[GGA-PBEsol] NbAl (P63/mmc): density of states within about 0.2 eV of the Fermi level = 0.696 states/eV per atom, mean Fermi velocity = 4.758 10⁵ m/s, shear modulus (Hill average) = 62.19 GPa, Young's modulus (Hill average) = 163.7 GPa, elastic constant C11 = 209.9 GPa, elastic constant C12 = 145.7 GPa
[SCAN] NiPd3In4 (Im-3m) (remark: doubtful: it includes the strain energy of another functional's geometry): energy of mixing from PdIn and NiIn in the Pm-3m structure = 22.02 meV/atom
[HSE12s+SOC] HfAlSi (Fdd2): volume = 17.3 Å³/atom
[WC] PbHg3S4 (I-42m) (remark: doubtful): electron effective mass = 1.01 m_e